- Ga<sub>2</sub>InAsPSb (Pmn2<sub>1</sub>), m/n superlattice, m = 2, n = 2: DFT (r2SCAN) mean distance from P to its 4 nearest neighbours 2.448 Å